Simulation summary

Q: What does PBEsol give for TaCr2AlC2 (space group P63/mmc)?
A: The modulus of rigidity is 139 GPa and the Young's modulus E is 342 GPa.